DFT results

Q: What does r2SCAN+D3(BJ) give for O$_5$Ta$_2$ (C2/m)?
A: The bulk modulus B$_0$ is 225 GPa.